First-principles data

## PtS$_{2}$ in P$\bar{3}$m1, ε$_{biax}$ = +0.8% in the (0001) plane
LDA results
strain energy per atom: 1.643 meV per atom
average in-plane normal stress (+ tensile, − compressive): 2.153 GPa

## MoSSe, sheet, +1.5% biaxial strain in its plane
GFN1-xTB (tight binding) results
strain energy per atom: 4.394 meV per atom
mean in-plane stress (σ$_{xx}$ + σ$_{yy}$)/2 (negative in compression): 1.437 N/m

## Ga4Al2P3As3 in P3m1, -1% uniaxial strain along [11-20]
PET-OMat-S+D3(BJ) (machine-learned potential) results
strain energy per atom: 0.821 meV per atom
uniaxial stress σ (positive in tension): -1.205 GPa

## Ag$_{3}$Cu$_{2}$Au$_{3}$ in P$\bar{4}$m2, ε$_{biax}$ = -1.5% in the (001) plane
PBE results
strain energy per atom: 2.823 meV per atom
average in-plane normal stress (+ tensile, − compressive): -1.887 GPa

## Sn$_{5}$Ge$_{5}$Si$_{2}$ in Cm, [100], [010] shear strain component = +3.6%
PET-OMat-S (machine-learned potential) results
strain energy per atom: 4.241 meV per atom
tangential stress: 1.343 GPa

## Mn$_{3}$MgLi$_{2}$O$_{8}$ in R$\bar{3}$m, ε$_{biax}$ = -1.6% in the (0001) plane
CHGNet 0.3.0 (machine-learned potential) results
strain energy per atom: 3.577 meV per atom
average in-plane normal stress (+ tensile, − compressive): -3.720 GPa

## NaAg2PS4 in I-42m, -3.6% uniaxial strain along [001]
MACE-MPA-0 (machine-learned potential) results
strain energy per atom: 1.227 meV per atom
uniaxial stress σ (positive in tension): -0.450 GPa

## RhSn in P213, -0.5% uniaxial strain along [110]
LDA results
strain energy per atom: 0.252 meV per atom
uniaxial stress σ (positive in tension): -0.895 GPa

## GeHfO4 in Cmmm, -0.8% uniaxial strain along [001]
PBE results
strain energy per atom: 0.815 meV per atom
uniaxial stress σ (positive in tension): -2.781 GPa

## HgCdSeTe in P3m1, [0001], [11$\bar{2}$0] shear strain component = +2.25%
PET-OMat-S (machine-learned potential) results
strain energy per atom: 0.589 meV per atom
tangential stress: 0.252 GPa

## ordered Mo$_{0.5}$W$_{0.5}$N in P$\bar{6}$m2, ε$_{biax}$ = +2.4% in the (10$\bar{1}$0) plane
PET-MAD-S 1.6 (machine-learned potential) results
strain energy per atom: 19.52 meV per atom
average in-plane normal stress (+ tensile, − compressive): 12.97 GPa

## ZrTiSe4 in P2/m, -1.2% biaxial strain in the (100) plane
r2SCAN+D3(BJ) results
strain energy per atom: 3.286 meV per atom
average in-plane normal stress (+ tensile, − compressive): -1.702 GPa